Boltzmann equation in r²SCAN+U run on Cu₃(PO₄)₂ (space group P1̄) finished: share of the lattice thermal conductivity that is tunnelling between modes at 300 K by the Boltzmann equation in r2SCAN+U = 6.29 %, mean width of the phonons, as a share of their frequency, at 300 K by the Boltzmann equation in r2SCAN+U = 2.25 %
HSE06 with spin-orbit coupling run on Sc₃SbTe₃ (space group Pm3̄m) finished: calculated band gap = 0.00 eV
r2SCAN run on Ca₅Si₂N₆ (space group C2/m) finished: shear modulus = 52 GPa, Young's modulus = 133 GPa
r2SCAN run on CrB-type CaSi (space group Cmcm) finished: net magnetic moment = 0.00 μB per atom
HSE06 run on SrRhTeO₆ (space group P312) finished: calculated least direct gap = 1.83 eV, density = 5.45 g/cm³, energy above competing phases = -17 meV/atom
a learned potential, harmonic, on a structure that the potential relaxed and DFT didn't run on GdZnSi (space group P6̄m2) finished: lowest optical phonon at Γ (negative if imaginary) by a learned potential = 112 cm⁻¹, highest phonon at Γ without the LO shift by a learned potential = 361 cm⁻¹, lowest phonon among the waves that double the cell (negative if imaginary) by a learned potential = 60 cm⁻¹, most imaginary phonon (negative, or 0 if there is none) by a learned potential = 0 cm⁻¹, top of the phonon spectrum by a learned potential = 381 cm⁻¹, mean phonon frequency by a learned potential = 180 cm⁻¹
Boltzmann equation in r²SCAN+rVV10 run on In₄SbAs₃ (space group P4̄3m) finished: share of the lattice thermal conductivity that is tunnelling between modes at 300 K by the Boltzmann equation in r2SCAN = 1.04 %, mean width of the phonons, as a share of their frequency, at 300 K by the Boltzmann equation in r2SCAN = 1.00 %
AMSET (on r²SCAN's bands) run on SrSCl (space group Immm) finished: mobility of electrons in the photodiode = 10.7 cm²/(V s), mobility of holes in the photodiode = 2.8 cm²/(V s)